{"formula": "quartz (silica)", "sg": "P3₂21, no. 154", "case": "B–F defect pair (BSi–FO), charge 0, C1 symmetry, local vibrational mode: the 4th highest of 5, mainly a stretch of Si-F, in a phonon gap", "xc": "DFT (r2SCAN)", "remark": "its lab check passed, but had no case like this", "mode frequency (harmonic) [cm^-1]": 925, "harmonic vibrational frequency with silicon-30 substituted for silicon-28 at a site 1.58 Å from the defect's fluorine atom [cm^-1]": 911}
{"formula": "Si(110) covered with hydrogen except at the reacting site", "case": "band of the rock of SiH2 bonded to Ge and Si (mixed with the rock of SiH3 bonded to Si; one mode per cell) at the reacting site after the step Si2H6(g) → Si2H5* + H* (at two bonded surface atoms (bare Ge and bare Ge)), cell area 1.3 nm²", "xc": "rev-vdW-DF2", "remark": "the product may have lower forms; less sure, as it couples to atoms that were held", "harmonic normal-mode frequency [cm^-1]": 315}
{"formula": "bare β-Si3N4(0001)", "case": "band of the C-H stretch of CH2 bonded to C and N (the 2nd highest in wavenumber of 3 such; 3 modes per cell) at the reacting site after the step Hf(NEtMe)4 → Hf(NEtMe)3* + NEtMe*, 1.5 nm² cell", "xc": "rev-vdW-DF2", "remark": "such values missed their lab check in r2SCAN+rVV10; the product may have lower forms", "intensity-weighted harmonic frequency ΣI_iω_i/ΣI_i [cm^-1]": 2929}